First-principles data

hexagonal gallium(III) nitride, substitutional manganese impurity at the gallium site adjacent to a nitrogen vacancy, charge +1, spin 2, about Cs symmetry, nucleus: Ga with 4 N at 1.93 to 1.95 Å, 3.23 Å from the atom with the most spin, mean of 2 alike
functional: PBEsol on HSE06 geometries
quadrupole coupling eQVzz/h of ⁶⁹Ga: -4.16 MHz
net spin on the atom (in its Voronoi cell): 0.017 electrons

beta-Ga2O3 (space group C2/m), Te on O's site, charge +1, spin 1/2, on the O site with 3 Ga at a mean 1.91 Å, about Cs symmetry, nucleus: Ga with 5 O at 1.90 to 2.14 Å and 1 Te at 2.53 Å, 2.53 Å from the atom with the most spin, mean of 2 alike
functional: DD-PBE0 on HSE06 geometries
remark: this charge is never the stable one
quadrupole coupling eQVzz/h of ⁶⁹Ga: -20.4 MHz
net spin on the atom (in its Voronoi cell): 0.019 electrons